In experiments on InAu (phase not stated), the formation enthalpy is -10.8 kcal/mol (298.15 K). With PBEsol, we obtain for orthorhombic InAu [Pnma] a formation energy per atom of -0.22 eV/atom.